ordered Hf0.5Zr0.5O2 (No. 7), nitrogen substituting for oxygen next to nitrogen substituting for oxygen, polar orthorhombic phase, Hf and Zr in alternate (001) planes, charge -1, spin 1/2, on the O site with 2 Hf and 1 Zr at a mean 2.11 Å and the O site with 2 Hf and 2 Zr at a mean 2.19 Å, about C1 symmetry, nucleus: Hf with 1 N at 2.10 Å and 6 O at 2.11 to 2.25 Å, 2.1 Å from the atom with the most spin | r²SCAN on HSE06 geometries (remark: this charge is never the stable one) | N↑ − N↓ in the atom's Voronoi cell -0.002 electrons